DFT results

When CuY2PSe2 (No. 119) is calculated with PBEsol, the lowest optical phonon at the zone centre (negative if imaginary) is 20.29 cm⁻¹. When V2Pt6B (Fm-3m) is calculated with SevenNet-l3i5 (machine-learned potential), the lowest optical phonon at the zone centre (negative if imaginary) is 20.70 cm⁻¹.